Relaxed structures from a DFT study of interstitial Ag at the Te core of the Frank partial of interstitial type in CdTe (F-43m)

They can include metastable forms and reference structures, such as a clean host or a free molecule. Learned potentials proposed many of the starting structures, and made any amorphous part.

The defect in the dipole's cell (AgCd312Te312, charge -1), relaxed in r2SCAN:
625
Lattice="24.1519 -24.6526 0.0031 23.9229 24.6526 -0.1369 0 0 18.5481" pbc="T T T"
Te 22.631 -0.455 -0.057
Cd 41.647 2.274 -0.077
Te 33.546 3.314 -0.066
Cd 35.854 5.052 -0.063
Te 19.87 7.146 -0.053
Te 28.046 7.084 -0.084
Cd 22.59 8.011 -0.07
Cd 30.722 8.1 -0.108
Te 22.672 10.864 -0.091
Cd 25.365 11.788 -0.106
Cd 17.411 12.195 -0.067
Cd 25.442 -22.225 0.011
Cd 27.938 -18.439 0.002
Te 27.932 -15.618 -0.015
Cd 30.633 -14.785 0.006
Cd 22.638 -14.66 -0.018
Te 30.629 -11.962 -0.022
Te 22.631 -11.826 -0.024
Cd 33.398 -11.358 -0.036
Cd 25.303 -10.855 -0.023
Te 9.501 -9.5 -0.001
Te 33.35 -8.5 -0.033
Te 25.333 -8.014 -0.029
Cd 36.127 -7.951 -0.017
Cd 19.924 -7.156 -0.032
Cd 28.038 -7.119 -0.027
Te 12.242 -5.364 -0.01
Cd 6.744 -5.122 -0.005
Te 36.074 -5.071 0.025
Te 19.948 -4.3 -0.039
Te 28.095 -4.267 -0.027
Cd 14.575 -3.556 0.035
Cd 30.835 -3.435 -0.022
Cd 22.621 -3.312 -0.037
Te 6.663 -2.31 0.004
Te 30.856 -0.547 0.009
Cd 16.948 0.346 0.041
Cd 33.58 0.349 -0.011
Cd 25.344 0.456 -0.034
Te 3.916 1.431 0.027
Te 25.314 3.31 -0.045
Te 17.025 3.356 0.024
Cd 28.034 4.227 -0.049
Cd 19.746 4.26 -0.025
Te 11.85 8.613 -0.015
Cd 14.691 8.779 -0.004
Te 14.635 11.657 -0.037
Cd 11.807 5.87 0.33
Cd 37.721 1.991 1.048
Cd 40.481 -1.374 2.019
Te 43.1 -2.342 2.122
Te 8.098 1.553 2.077
Cd 15.952 -7.584 2.24
Te 40.226 -5.804 2.187
Cd 42.977 -5.148 2.174
Te 16.041 -4.74 2.183
Te 10.74 -1.983 2.201
Cd 8.022 -1.243 2.214
Te 40.314 1.408 2.216
Cd 5.412 2.388 2.228
Cd 45.535 2.396 2.163
Te 12.894 4.222 2.234
Cd 32.138 4.272 2.249
Te 37.393 4.512 2.235
Cd 39.951 5.768 2.152
Te 23.968 7.08 2.248
Te 32.104 7.174 2.211
Cd 26.67 8.009 2.236
Cd 34.561 8.67 2.159
Te 26.721 10.859 2.214
Te 34.687 11.513 2.177
Cd 21.38 11.875 2.233
Cd 29.388 11.869 2.2
Te 21.409 14.711 2.206
Te 29.426 14.718 2.187
Cd 24.101 15.605 2.196
Cd 32.011 15.91 2.187
Cd 16.075 16.032 2.222
Te 24.101 18.436 2.175
Cd 26.754 19.421 2.184
Cd 24.121 23.238 2.164
Te 24.248 -23.244 2.341
Te 21.399 -19.442 2.304
Cd 24.027 -18.427 2.309
Te 16.005 -16.068 2.306
Te 31.936 -15.787 2.303
Te 23.968 -15.599 2.301
Cd 18.599 -14.891 2.295
Cd 26.633 -14.647 2.306
Te 34.68 -12.356 2.307
Te 18.638 -12.057 2.288
Cd 13.291 -11.777 2.313
Te 26.632 -11.814 2.296
Cd 29.338 -10.951 2.298
Cd 21.254 -10.923 2.29
Te 37.417 -9.043 2.297
Te 13.429 -8.946 2.321
Te 21.296 -8.077 2.287
Te 29.358 -8.111 2.292
Cd 32.108 -7.365 2.28
Cd 23.967 -7.081 2.288
Te 8.134 -5.925 2.315
Cd 10.733 -4.784 2.284
Te 32.136 -4.495 2.297
Te 24.014 -4.232 2.281
Cd 18.552 -3.374 2.29
Cd 26.721 -3.322 2.29
Te 2.831 -2.397 2.332
Te 34.897 -0.878 2.349
Te 18.57 -0.498 2.257
Te 26.75 -0.467 2.288
Cd 29.473 0.429 2.324
Cd 21.244 0.481 2.26
Te 21.177 3.343 2.288
Te 29.441 3.294 2.27
Cd 23.905 4.227 2.276
Cd 15.665 4.613 2.281
Te 5.086 5.204 2.286
Cd 7.764 6.041 2.335
Te 15.861 7.548 2.291
Cd 18.603 8.24 2.269
Te 18.653 11.1 2.251
Cd 13.333 12.742 2.283
Cd 34.918 -3.818 2.36
Cd 13.24 -0.264 2.407
Cd 10.548 9.462 2.374
Cd 37.066 0.032 4.015
Te 39.038 -2.048 4.348
Cd 44.375 -1.417 4.45
Cd 38.902 -4.835 4.508
Te 14.883 -1.242 4.536
Te 12.055 1.375 4.491
Te 44.273 1.391 4.461
Cd 9.421 2.295 4.474
Te 41.384 5.08 4.478
Te 35.961 7.904 4.478
Cd 30.724 8.097 4.532
Cd 38.49 9.264 4.493
Te 22.687 10.87 4.549
Te 30.761 10.968 4.52
Cd 25.377 11.801 4.535
Cd 33.298 12.301 4.501
Te 25.424 14.645 4.514
Te 17.366 15.007 4.541
Cd 28.086 15.648 4.507
Cd 20.111 15.706 4.523
Te 20.117 18.526 4.492
Te 28.1 18.487 4.492
Cd 22.8 19.413 4.492
Te 22.848 22.24 4.471
Cd 25.618 -22.245 4.603
Te 25.331 -19.421 4.612
Cd 20.074 -18.517 4.619
Cd 27.98 -18.468 4.614
Te 19.998 -15.703 4.615
Te 27.94 -15.641 4.612
Cd 30.639 -14.803 4.613
Cd 22.631 -14.653 4.613
Te 14.695 -12.548 4.628
Te 30.628 -11.975 4.611
Te 22.623 -11.82 4.612
Cd 33.381 -11.308 4.614
Cd 17.244 -11.236 4.609
Cd 25.296 -10.851 4.609
Te 9.504 -9.517 4.637
Te 33.345 -8.466 4.609
Te 17.329 -8.392 4.591
Te 25.33 -8.01 4.608
Cd 36.129 -7.945 4.623
Cd 19.915 -7.17 4.605
Cd 28.036 -7.115 4.609
Cd 6.784 -5.033 4.626
Te 19.961 -4.311 4.594
Te 28.092 -4.264 4.612
Cd 14.729 -4.056 4.575
Cd 30.835 -3.438 4.617
Cd 22.632 -3.304 4.6
Te 6.823 -2.205 4.611
Cd 4.136 -1.369 4.62
Te 30.855 -0.549 4.649
Te 22.647 -0.449 4.587
Cd 33.58 0.347 4.629
Cd 17.183 0.43 4.591
Cd 25.357 0.457 4.608
Te 4.125 1.453 4.585
Cd 41.622 2.281 4.555
Te 25.326 3.311 4.591
Te 33.543 3.312 4.575
Te 16.982 3.378 4.591
Cd 28.043 4.229 4.588
Cd 19.708 4.26 4.592
Cd 35.852 5.048 4.577
Te 9.11 5.098 4.598
Cd 11.978 5.422 4.622
Te 19.883 7.147 4.581
Te 28.049 7.086 4.556
Cd 22.6 8.014 4.569
Te 11.849 8.304 4.61
Cd 14.641 8.752 4.601
Te 14.598 11.627 4.6
Cd 17.376 12.171 4.566
Cd 12.042 -8.171 4.652
Te 12.147 -5.348 4.67
Te 36.075 -5.065 4.664
Cd 10.957 -1.235 4.829
Cd 37.713 1.989 5.701
Ag 13.159 -0.374 6.558
Cd 40.477 -1.375 6.664
Te 40.223 -5.809 6.825
Cd 42.974 -5.152 6.814
Te 43.095 -2.345 6.766
Cd 45.55 2.394 6.752
Cd 39.951 5.77 6.794
Cd 34.562 8.667 6.803
Te 34.687 11.51 6.823
Cd 29.391 11.878 6.838
Te 21.408 14.707 6.841
Te 29.433 14.729 6.827
Cd 24.099 15.604 6.831
Cd 32.017 15.93 6.809
Te 24.106 18.436 6.808
Cd 26.76 19.421 6.802
Cd 24.135 23.236 6.771
Te 24.265 -23.246 6.876
Te 21.399 -19.443 6.929
Cd 24.027 -18.429 6.914
Te 31.942 -15.804 6.915
Te 23.966 -15.6 6.925
Cd 18.596 -14.888 6.933
Cd 26.63 -14.647 6.916
Te 34.68 -12.379 6.913
Te 18.635 -12.054 6.935
Cd 13.295 -11.793 6.95
Te 26.628 -11.814 6.924
Cd 29.334 -10.951 6.921
Cd 21.252 -10.921 6.932
Te 37.413 -9.051 6.936
Te 21.292 -8.073 6.928
Te 29.356 -8.111 6.927
Cd 32.105 -7.363 6.936
Cd 23.964 -7.078 6.925
Te 8.146 -5.9 6.942
Te 16.083 -4.771 6.944
Te 32.133 -4.495 6.94
Te 24.01 -4.228 6.926
Cd 18.587 -3.376 6.912
Cd 26.719 -3.32 6.931
Te 2.849 -2.396 6.918
Te 18.608 -0.497 6.91
Te 26.747 -0.465 6.938
Cd 21.279 0.484 6.918
Te 40.312 1.408 6.858
Te 8.118 1.536 6.945
Cd 5.426 2.385 6.927
Te 21.185 3.345 6.896
Te 29.44 3.295 6.912
Cd 23.913 4.231 6.904
Cd 32.138 4.272 6.891
Te 37.392 4.516 6.876
Cd 15.642 4.573 6.891
Te 5.099 5.2 6.93
Cd 7.784 6.02 6.883
Te 23.971 7.084 6.891
Te 32.104 7.173 6.853
Te 15.851 7.516 6.901
Cd 26.673 8.014 6.875
Cd 18.591 8.226 6.889
Cd 10.558 9.435 6.863
Te 26.725 10.863 6.856
Te 18.645 11.088 6.88
Cd 21.373 11.869 6.863
Cd 13.33 12.734 6.923
Cd 16.071 16.026 6.858
Te 16.003 -16.065 6.953
Te 13.444 -8.961 6.963
Cd 15.975 -7.614 6.953
Cd 10.706 -4.652 7.007
Cd 34.917 -3.82 7
Cd 8.028 -1.277 6.999
Te 34.892 -0.88 6.991
Cd 29.471 0.429 6.964
Te 12.882 4.129 6.966
Te 10.73 -1.894 7.481
Cd 37.061 0.033 8.655
Te 14.651 -0.909 8.864
Cd 11.874 5.76 8.929
Te 39.027 -2.055 8.987
Cd 38.898 -4.843 9.145
Cd 44.397 -1.418 9.079
Te 44.307 1.391 9.071
Te 41.395 5.075 9.111
Te 35.964 7.905 9.122
Cd 38.488 9.277 9.14
Cd 33.296 12.321 9.141
Cd 28.072 15.627 9.148
Te 20.126 18.529 9.128
Te 28.066 18.463 9.13
Cd 22.81 19.42 9.125
Te 22.875 22.248 9.094
Cd 25.476 -22.232 9.2
Te 25.298 -19.408 9.238
Cd 20.08 -18.512 9.248
Cd 27.941 -18.443 9.216
Te 27.933 -15.623 9.233
Cd 30.634 -14.794 9.205
Cd 22.634 -14.657 9.243
Te 30.627 -11.97 9.236
Te 22.626 -11.823 9.248
Cd 33.395 -11.362 9.245
Cd 25.297 -10.852 9.241
Te 33.347 -8.505 9.245
Te 25.327 -8.011 9.244
Cd 28.032 -7.116 9.244
Cd 14.646 -3.767 9.166
Cd 22.632 -3.307 9.249
Cd 17.158 0.412 9.205
Te 3.958 1.43 9.16
Cd 41.655 2.276 9.178
Te 25.315 3.312 9.231
Te 33.545 3.313 9.215
Te 17.044 3.364 9.179
Cd 28.036 4.229 9.228
Cd 19.774 4.266 9.215
Cd 35.856 5.048 9.221
Te 19.87 7.148 9.216
Te 28.048 7.087 9.196
Cd 22.591 8.015 9.209
Cd 30.723 8.103 9.172
Te 11.853 8.523 9.234
Cd 14.685 8.753 9.197
Te 22.672 10.867 9.187
Te 30.764 10.976 9.157
Te 14.624 11.631 9.236
Cd 25.366 11.792 9.174
Cd 17.399 12.18 9.197
Te 25.41 14.634 9.154
Te 17.373 15.013 9.178
Cd 20.119 15.71 9.159
Te 19.998 -15.699 9.253
Te 14.684 -12.535 9.284
Cd 17.247 -11.259 9.27
Te 9.501 -9.494 9.27
Te 17.354 -8.414 9.281
Cd 12.059 -8.19 9.289
Cd 36.124 -7.955 9.26
Cd 19.927 -7.16 9.254
Te 12.219 -5.362 9.295
Cd 6.759 -5.115 9.265
Te 36.071 -5.075 9.302
Te 19.957 -4.301 9.25
Te 28.091 -4.264 9.251
Cd 30.832 -3.433 9.256
Te 6.696 -2.294 9.26
Cd 4.039 -1.386 9.27
Te 30.852 -0.546 9.291
Te 22.635 -0.449 9.259
Cd 33.578 0.349 9.27
Cd 25.349 0.459 9.259
Te 9.089 5.224 9.259
Cd 9.202 2.453 9.401
Cd 37.734 1.984 10.338
Te 11.829 2.02 10.963
Cd 40.483 -1.375 11.29
Cd 13.506 -0.453 11.303
Cd 42.973 -5.152 11.447
Te 43.102 -2.345 11.392
Cd 45.524 2.39 11.395
Te 12.976 4.528 11.396
Cd 39.961 5.764 11.426
Cd 34.562 8.683 11.44
Te 24.095 18.427 11.448
Cd 24.114 23.237 11.427
Te 24.238 -23.244 11.529
Cd 26.627 -14.643 11.548
Te 40.223 -5.816 11.461
Te 15.993 -4.651 11.52
Te 7.692 1.45 11.53
Te 40.339 1.409 11.482
Cd 5.059 2.431 11.534
Te 29.439 3.296 11.549
Cd 23.9 4.222 11.549
Cd 32.136 4.277 11.528
Cd 15.916 4.529 11.515
Te 37.402 4.51 11.514
Cd 7.698 6.118 11.533
Te 23.962 7.076 11.527
Te 32.106 7.18 11.49
Te 15.794 7.465 11.546
Cd 26.667 8.013 11.513
Cd 18.564 8.195 11.532
Te 26.727 10.864 11.491
Te 18.618 11.056 11.522
Te 34.689 11.529 11.46
Cd 21.35 11.849 11.505
Cd 29.394 11.89 11.475
Te 21.393 14.69 11.481
Te 29.453 14.745 11.462
Cd 24.084 15.593 11.471
Cd 16.066 16.019 11.495
Cd 32.038 15.97 11.453
Cd 26.75 19.409 11.451
Te 21.392 -19.447 11.565
Te 29.183 -19.41 11.556
Cd 24.015 -18.425 11.557
Te 16.015 -16.072 11.586
Te 31.904 -15.736 11.556
Te 23.965 -15.599 11.56
Cd 18.605 -14.888 11.581
Te 34.681 -12.409 11.572
Te 18.644 -12.053 11.595
Cd 13.291 -11.752 11.606
Te 26.63 -11.811 11.558
Cd 29.335 -10.951 11.552
Cd 21.26 -10.921 11.57
Te 37.41 -9.065 11.571
Te 13.431 -8.915 11.631
Te 21.298 -8.074 11.575
Te 29.359 -8.111 11.558
Cd 15.937 -7.508 11.558
Cd 32.108 -7.366 11.556
Cd 23.97 -7.082 11.569
Te 8.199 -5.851 11.578
Cd 10.779 -4.585 11.582
Te 32.136 -4.497 11.572
Te 24.01 -4.232 11.571
Cd 34.918 -3.82 11.635
Cd 18.555 -3.382 11.565
Cd 26.719 -3.323 11.572
Te 2.825 -2.406 11.593
Te 10.811 -1.729 11.585
Cd 7.998 -1.336 11.552
Te 34.898 -0.88 11.627
Te 18.503 -0.496 11.57
Te 26.742 -0.468 11.582
Cd 29.466 0.43 11.605
Cd 21.204 0.471 11.565
Te 21.163 3.336 11.554
Cd 10.537 9.398 11.605
Cd 13.326 12.719 11.552
Cd 37.066 0.03 13.296
Te 39.042 -2.049 13.62
Cd 44.374 -1.414 13.718
Te 44.302 1.395 13.726
Te 22.847 22.241 13.737
Cd 38.904 -4.836 13.78
Cd 41.648 2.276 13.822
Te 33.547 3.315 13.848
Te 41.392 5.074 13.752
Te 28.046 7.085 13.83
Te 35.968 7.908 13.752
Cd 22.58 8.005 13.843
Cd 30.721 8.107 13.806
Cd 38.497 9.27 13.768
Te 22.67 10.859 13.822
Te 30.765 10.982 13.793
Cd 25.364 11.79 13.808
Cd 17.353 12.141 13.839
Cd 33.295 12.336 13.775
Te 25.414 14.634 13.787
Te 17.35 14.979 13.814
Cd 28.078 15.628 13.78
Cd 20.094 15.693 13.796
Te 20.111 18.515 13.764
Te 28.085 18.466 13.765
Cd 22.793 19.411 13.762
Cd 25.412 -22.237 13.879
Te 25.282 -19.41 13.883
Cd 20.081 -18.525 13.89
Cd 27.919 -18.432 13.882
Te 20.013 -15.713 13.889
Te 27.909 -15.613 13.88
Cd 30.599 -14.769 13.871
Cd 22.644 -14.657 13.885
Te 14.707 -12.54 13.904
Te 30.623 -11.948 13.877
Te 22.635 -11.825 13.886
Cd 33.39 -11.328 13.873
Cd 17.237 -11.185 13.898
Cd 25.307 -10.858 13.882
Te 9.505 -9.474 13.912
Te 33.349 -8.481 13.877
Te 17.307 -8.333 13.902
Cd 12.022 -8.077 13.931
Te 25.339 -8.017 13.882
Cd 36.13 -7.951 13.894
Cd 19.911 -7.159 13.888
Cd 28.043 -7.121 13.882
Cd 6.78 -5.108 13.904
Te 36.078 -5.071 13.936
Te 19.934 -4.298 13.89
Te 28.097 -4.269 13.886
Cd 14.645 -3.797 13.858
Cd 30.836 -3.438 13.891
Cd 22.613 -3.309 13.885
Te 6.78 -2.285 13.905
Cd 4.111 -1.395 13.899
Te 14.505 -0.95 13.857
Te 22.6 -0.451 13.889
Te 30.856 -0.55 13.923
Cd 33.58 0.35 13.902
Cd 17.072 0.378 13.903
Cd 25.322 0.452 13.892
Te 3.889 1.421 13.877
Cd 8.814 2.319 13.918
Te 25.312 3.307 13.868
Te 16.991 3.353 13.899
Cd 28.033 4.227 13.863
Cd 19.748 4.253 13.879
Te 8.887 5.136 13.879
Cd 35.859 5.051 13.852
Cd 11.682 5.355 13.888
Te 19.852 7.136 13.857
Te 11.811 8.241 13.877
Cd 14.61 8.703 13.873
Te 14.575 11.574 13.873
Te 12.123 -5.239 13.968
Te 11.606 1.879 14.06
Cd 11.451 -0.985 14.204
Cd 37.735 1.985 14.978
Cd 40.483 -1.374 15.935
Te 43.103 -2.342 16.04
Cd 24.115 23.237 16.048
Te 40.225 -5.811 16.096
Cd 42.976 -5.149 16.086
Te 40.337 1.41 16.128
Cd 45.514 2.389 16.058
Te 37.401 4.513 16.148
Cd 39.96 5.766 16.068
Te 32.106 7.179 16.122
Cd 26.664 8.01 16.147
Cd 34.562 8.682 16.068
Cd 10.532 9.414 16.141
Te 26.724 10.861 16.125
Te 34.69 11.527 16.086
Cd 21.357 11.856 16.139
Cd 29.391 11.886 16.111
Te 21.396 14.695 16.112
Te 29.446 14.738 16.099
Cd 24.087 15.596 16.102
Cd 16.07 16.024 16.131
Cd 32.029 15.963 16.097
Te 24.094 18.429 16.08
Cd 26.751 19.407 16.08
Te 24.227 -23.245 16.223
Te 21.39 -19.447 16.212
Te 29.185 -19.395 16.21
Cd 24.013 -18.424 16.208
Te 16.013 -16.07 16.223
Te 31.9 -15.714 16.196
Te 23.967 -15.598 16.209
Cd 18.606 -14.893 16.201
Cd 26.63 -14.644 16.215
Te 34.682 -12.393 16.179
Te 18.649 -12.059 16.192
Cd 13.295 -11.76 16.207
Te 26.633 -11.812 16.205
Cd 29.338 -10.953 16.206
Cd 21.263 -10.922 16.205
Te 37.413 -9.057 16.206
Te 13.45 -8.923 16.206
Te 21.301 -8.076 16.198
Te 29.36 -8.112 16.203
Cd 15.925 -7.444 16.226
Cd 32.11 -7.368 16.202
Cd 23.972 -7.085 16.197
Te 8.182 -5.862 16.234
Te 32.136 -4.499 16.21
Te 24.012 -4.236 16.195
Cd 18.526 -3.372 16.203
Cd 26.72 -3.326 16.203
Te 2.823 -2.409 16.197
Te 18.463 -0.491 16.241
Te 26.746 -0.47 16.201
Cd 29.469 0.43 16.234
Cd 21.166 0.462 16.201
Te 7.644 1.401 16.242
Cd 5.052 2.449 16.223
Te 21.16 3.33 16.196
Te 29.439 3.295 16.183
Cd 23.895 4.218 16.184
Cd 32.136 4.276 16.16
Cd 7.7 6.144 16.219
Te 23.96 7.073 16.159
Te 15.807 7.498 16.201
Cd 18.576 8.21 16.183
Te 18.626 11.069 16.157
Cd 13.329 12.727 16.198
Te 15.946 -4.59 16.25
Cd 10.711 -4.494 16.326
Cd 34.918 -3.824 16.27
Cd 8.051 -1.406 16.266
Te 34.892 -0.884 16.259
Cd 15.868 4.558 16.273
Te 12.942 4.662 16.431
Te 10.767 -1.706 16.74
Te 11.994 2.094 16.966
Cd 37.062 0.031 17.917
Cd 9.336 2.493 18.185
Te 39.032 -2.051 18.257
Cd 38.901 -4.839 18.416
Cd 44.396 -1.416 18.36
Te 14.363 -0.739 18.431
Te 44.302 1.394 18.389
Te 41.394 5.073 18.392
Te 35.964 7.908 18.384
Cd 38.488 9.28 18.4
Te 30.762 10.973 18.427
Cd 33.295 12.317 18.407
Te 25.405 14.63 18.422
Cd 28.067 15.62 18.414
Cd 20.126 15.718 18.433
Te 20.129 18.536 18.401
Te 28.052 18.454 18.407
Cd 22.813 19.424 18.402
Te 22.874 22.252 18.382
Te 25.293 -19.401 18.529
Cd 20.08 -18.516 18.535
Te 20.002 -15.703 18.526
Te 14.684 -12.533 18.532
Cd 17.244 -11.25 18.507
Te 17.35 -8.405 18.48
Cd 12.055 -8.184 18.531
Cd 4.022 -1.384 18.533
Te 9.057 5.252 18.504
Te 17.38 15.026 18.451
